First-principles data

cubic manganese telluride [Fm-3m], (111) in-plane biaxial strain of +0.5% by DFT (PBEsol) (remark: not the ground state) -> net moment 2.12 μB per atom
orthorhombic HfVSe<sub>4</sub> [Cmmm] by WC -> net moment 0.18 μB per atom
triclinic Ca<sub>3</sub>Ru<sub>2</sub>MnO<sub>9</sub> [P1] by DFT (r2SCAN) -> net moment 0.67 μB per atom
orthorhombic InNi<sub>3</sub>F<sub>7</sub> [Imma] by DFT (r2SCAN) -> net moment 0.00 μB per atom